Pt_{Ir} in MoIrO6 (P4/mnc) (on 1 of 4 sublattice sites) was studied in HSE06 hybrid DFT (remark: doubtful: the cell isn't fully relaxed), where its ΔE_sub equals 1.63 eV. P_{S} in MgZn3STe3 (Amm2) (on 1 of 4 sublattice sites) was studied in HSE06 hybrid DFT (remark: doubtful: it includes the strain energy of another functional's geometry), where its ΔE_sub equals 2.05 eV. N_{S} in BaIn2S2Se2 (Cccm) (on 1 of 8 sublattice sites) was studied in GGA-PBEsol, where its ΔE_sub equals 3.77 eV. Within optB88-vdW, Al_{Co} in MgLa2Co2 (P4/mbm) (on 1 of 12 sublattice sites) (remark: doubtful: it includes the strain energy of another functional's geometry) is found to have a ΔE_sub of 0.30 eV.